DFT results

rSCAN run on NbRh2Zn (I4/mmm, No. 139), +5.4% shear strain between [001] and [110] finished: density of electronic states g(E) within roughly 0.2 eV on either side of the Fermi level = 0.374 states/eV per atom, Fermi velocity averaged over the Fermi surface = 5.636 10⁵ m/s, energy difference ΔE with respect to the unstrained lattice = 14.01 meV/atom, shear stress σs = 5.629 GPa
r2SCAN run on cobalt cyanamide (CoCN2) (P6_3/mmc, No. 194) finished: density of electronic states g(E) within roughly 0.2 eV on either side of the Fermi level = 0.334 states/eV per atom
PBEsol run on Hf3NbRu3Co (Amm2) finished: density of electronic states g(E) within roughly 0.2 eV on either side of the Fermi level = 0.624 states/eV per atom, spin polarisation in the vicinity of the Fermi level = 8.32 %, maximum local spin moment = 1.105 μB
LDA run on Co2Au2GaSb (P-6m2, No. 187) finished: density of electronic states g(E) within roughly 0.2 eV on either side of the Fermi level = 0.780 states/eV per atom